{"formula": "Sr4Li3AgTe4F4", "sg": "I-42m", "case": "uniaxial ε_[110] = -3%, ε⊥ = 0", "xc": "DFT (r2SCAN)", "remark": "doubtful", "direction-averaged hole mass mh (harmonic mean) [m0]": 0.571}
{"formula": "TiBi2FeO6", "sg": "R-3", "case": "+3% biaxial (0001) strain at constant perpendicular cell length", "xc": "LDA+U", "largest single-site spin moment (m_max) [μ_B]": 3.602}